Calculated properties

With ωB97M-V//ωB97X-D3(BJ), we obtain for the exchange reaction ZrCl4(g) + GeH4(g) → ZrHCl3(g) + GeH3Cl(g) (remark: not checked against measurements) a reaction enthalpy at 298 K of 129.2 kJ/mol, a Gibbs energy of reaction at 100 °C and 1 bar of 118.3 kJ/mol, a Gibbs energy of reaction at 200 °C and 1 bar of 115.1 kJ/mol, a Gibbs energy of reaction at 300 °C and 1 bar of 111.8 kJ/mol and a Gibbs energy of reaction at 400 °C and 1 bar of 108.4 kJ/mol.
Calculations on the protolytic elimination of HF from TaH3F2 + H2 to form TaH4F in the gas phase with r2SCAN-D4//ωB97X-D3(BJ) (remark: the same calculation in ωB97M-V missed its lab check on transition metals' reaction enthalpies) yield a reaction enthalpy at 298 K of 236.5 kJ/mol.